DFT results

At the PBEsol+D3 level, BGaP2 (space group R3m, No. 160) ((0001) in-plane biaxial strain of -4.5%) shows a ΔE vs. the undeformed cell of 45.34 meV per atom and an average in-plane normal stress (+ tensile, − compressive) of -9.501 GPa. At the PBEsol level, Ba3S6W (space group Fm-3m, No. 225) (P = 4.5 GPa) shows a volume of 26.1 Å3/atom. At the PBE level, Li2NiAlO4 (space group C2/m) shows a density of states within about 0.2 eV of the Fermi energy of 0.245 states/eV per atom, a spin polarisation of the electronic states near the Fermi level of 99.99 % and a highest spin magnetic moment among all atomic sites of 0.764 μ_B. At the PBEsol level, Co2GeV (space group Fm-3m, No. 225) shows a density of states within about 0.2 eV of the Fermi energy of 1.089 states/eV per atom, an average Fermi velocity of 1.711 10⁵ m/s, a spin polarisation of the electronic states near the Fermi level of 25.33 % and a highest spin magnetic moment among all atomic sites of 0.934 μ_B. At the PW91 level, AlO4V (space group I-4m2, No. 119) shows a mh* (harmonic average over directions) of 1.937 m0. At the HSE06@PBE level, BaPbSn2O6 (space group P4/mmm) (+0.8% uniaxial strain along [110]) shows a calculated direct band gap of 3.485 eV. According to SevenNet-l3i5 (machine-learned potential), MgCeLuGe2 (space group Cmmm) has a volume of 22.7 Å3/atom. At the r²SCAN+D3(BJ)-ATM level, Ga2S2Se (space group P-3m1, No. 164) (constrained to the Al2S2Se lattice) shows a density of states within about 0.2 eV of the Fermi energy of 0.147 states/eV per atom.